Computed values

Formula; Symmetry; Case; Method; Remark; Result
1:2 ordered perovskite barium magnesium tantalate; -; Mo_Ta, 1 in 6; DD-RSH-CAM; -; "calculated energy gap between occupied and unoccupied states 3.353 eV; total spin magnetic moment of the cell 1 Bohr magnetons"
Mo3VNb; C2/c; Ti_Mo (next to 7 Mo, 6 Nb and 1 V), 1 in 18; SOGGA; doubtful: it includes the strain energy of another functional's geometry; substitutional energy 0.04 eV
Sn2InAu; R3m; -; GGA-PBEsol; without LO-TO splitting; highest phonon wavenumber at q = 0 (without LO–TO splitting) 134 1/cm
Ag2GeS3; Cc; -; r2SCAN+D3(BJ)-ATM; -; hole conductivity effective mass (directional harmonic mean) 0.512 mₑ
TiMg7H16; Fm-3m; -; TPSS; -; "density of states within about 0.4 eV of the Fermi energy 0.091 states/eV per atom; largest atomic spin magnetic moment 1.118 Bohr magnetons"
AlGa5N5As; P3m1; Zn_Ga (site 1 of 5), 1 in 20; MACE-MPA-0+D3(BJ) (machine-learned potential); -; substitutional energy 0.87 eV
MoTa4S3Se7; Cm; Sb_S (site 1 of 3), 1 in 9; HSE06+D3(BJ); doubtful: this method may have relaxed the cell to another structure than the given one; substitutional energy 2.48 eV
Zn6Sb3AsO12; Pc; -; GGA-PBEsol; -; "D_calc 4.888 g cm⁻³; average distance from each atom to its closest neighbor 1.916 Å; unit cell dimension a 8.308 Å; b-axis length 5.274 Å; cell parameter along the c axis 16.07 Å; β angle of the conventional unit cell 98.64 °"
NiRh4La2As3; C222; Au_Rh (site 2 of 3), 1 in 12; AM05; doubtful: it includes the strain energy of another functional's geometry; substitutional energy 1.27 eV
Zn2Mg3Sr4; C2/m; (110) surface plane, 12.8 Å film; HSE06 hybrid DFT; -; calculated energy band gap 0.00 eV
Sr2IrRh3; R-3m; -; r2SCAN meta-GGA; -; mean atomic volume 19.0 Å³/atom
Al4Pt2TaTi; Pmm2; C_i^{0}, 32-atom cell, from the pure elements; r2SCAN meta-GGA; -; E_f 0.37 eV
RbK2Br3; P1; -; PET-OMAD-S+D3(BJ) (machine-learned potential); -; enthalpy of formation -1.96 eV atom⁻¹
CuSn4; P4/nbm; (101) surface, 6.4 Å film; N12; doubtful: it includes the strain energy of another functional's geometry; surface energy σ 0.43 J/m²
AuLaAs; P63/mmc; Sn_As, 1 in 8; vdW-DF-cx; -; density of states within about 0.4 eV of the Fermi energy 0.655 states/eV per atom
CdCaBaAs2; Cmc21; La_Ba, 1 in 6; GGA-PBEsol; doubtful; substitutional energy 0.46 eV